Computed values

Calculations on cubic Mg3Gd (space group Fm-3m, no. 225) with PBE yield a largest atomic magnetic moment of 7.13 μB, a Js of 0.00 T, a modulus of the electron spin polarization P(EF) of 0.0 % and a FM stabilisation energy against the most favourable competing order of -30 meV per magnetic atom.
Calculations on hexagonal CdAuPd6 (space group P-6m2, no. 187) with r2SCAN yield a mean atomic volume of 15.7 Å^3/atom.
Calculations on MgHSI (space group P63mc) with HSE06 yield a calculated energy band gap of 4.31 eV.
Calculations on orthorhombic Li2SiAs2 (space group P2_12_12_1, no. 19) with r2SCAN+rVV10 yield a ΔEf of -0.53 eV per atom.
Calculations on hexagonal Ni3Mn2La (space group P6/mmm, no. 191) with r2SCAN yield a ΔEf of -0.24 eV per atom.
Calculations on Cs2ThAs2 (space group Ibam) with r2SCAN+rVV10 yield a mean atomic volume of 45.3 Å^3/atom.
With r2SCAN+U, we obtain for tetragonal MnLiRbI4 (space group I-4, no. 82) a largest atomic magnetic moment of 4.54 μB, a Js of 0.00 T and a FM stabilisation energy against the most favourable competing order of -1 meV per magnetic atom.
With r2SCANh, we obtain for orthorhombic AuPbO2Br (space group Cmcm, no. 63) a mean atomic volume of 20.6 Å^3/atom.